Ru2Co3Ni [Pm], neutral Ru vacancy (site 2 of 4), 36-atom cell, from the pure elements by PET-OMat-S (machine-learned potential) => defect formation energy 1.74 eV
LiLa2MoO6 [P21/c], neutral La vacancy, 40-atom cell, from the pure elements by HSE06 hybrid DFT => defect formation energy 5.65 eV
tetragonal Ge₂PdY₂ [P4/mbm, No. 127], neutral antisite Pd on the Y sublattice, 30-atom cell, chemical potentials of the pure elements by HSE06 hybrid DFT (remark: doubtful: it includes the strain energy of another functional's geometry) => defect formation energy 1.72 eV
cubic Ca₃NTe [Pm-3m, No. 221], neutral Ca-site vacancy, 40-atom cell, chemical potentials of the pure elements by r2SCAN meta-GGA => defect formation energy -0.29 eV